Computed values

Ge replacing P (GeP) in HMgNa3O8P2 (P-1, no. 2) (1 out of 6) was studied in r2SCAN+rVV10, where its substitution energy equals 5.67 eV.
Si replacing As (SiAs) (site 5 of 6) in As6BGa5 (P1, no. 1) (1 out of 24) was studied in BEEF-vdW (remark: doubtful: it includes the strain energy of another functional's geometry), where its substitution energy equals 0.71 eV.
V substituting for Cr (site 2 of 5) in Nb3Cr5N4 (P4mm) (1 in 20) was studied in r2SCAN (remark: doubtful), where its substitution energy equals -0.63 eV.
Pb substituting for As (5-fold site) in Ca2Ni3As4 (P4mm) (1 in 16) was studied in LDA (remark: doubtful: it includes the strain energy of another functional's geometry), where its substitution energy equals 1.46 eV.